Computed values

r2SCAN with HSE06 band edges run on ordered AlSb0.125As0.875 [F-43m, no. 216], Ir_Al center, an ordered alloy, on the 16e site with 3 As + 1 Sb neighbours at a mean 2.49 Å finished: q_min (lowest stable charge state) = -1 e
ωB97M-V/C-PCM//B3LYP-D4 run on the aqueous cleavage of the Ga-N bond of Ga(OH)2(H2O)-NH2 (a cluster model of GaN) by acid hydrolysis with H3O⁺, 3 further explicit waters, etchant at 1 mol/L, hydrolysis (remark: this method missed its lab check; the metal has fewer neighbors than in many solids, so may react far more easily than its film; the metal may hold too few waters; ωB97M-V's barriers on metals are below measured ones) finished: activation free energy at 25 °C (largest rise from the reactants or any earlier minimum) = 49.3 kJ mol⁻¹, log₁₀(k_TST/s⁻¹) per bond (25 °C, [etchant] = 1 M) = 4.2
PBE0-D3(BJ)//ωB97X-D3(BJ) run on gas-phase dissociative electron attachment e⁻ + B(iPr)3 → B(iPr)2 + iPr⁻ (remark: not checked against measurements) finished: E_th (thermochemical, 0 K) = 4.30 eV
DFT-r2SCAN run on alpha-gallium mononitride, (Be_Ga–P_N) defect complex, charge +1, C1 symmetry, local vibrational mode: the 5th highest of 8, mostly of atoms other than the defect's Be, in a phonon gap (remark: its lab check passed, but had no case like this) finished: mode frequency (harmonic) = 467 cm^-1